We ran LDA on the Ta-Ti-Ir compound TaTiIr10 (space group Pmmm, #47) (1/1 superlattice) and found that its average DOS within approximately ±0.4 eV of the Fermi level is 0.767 states/eV per atom.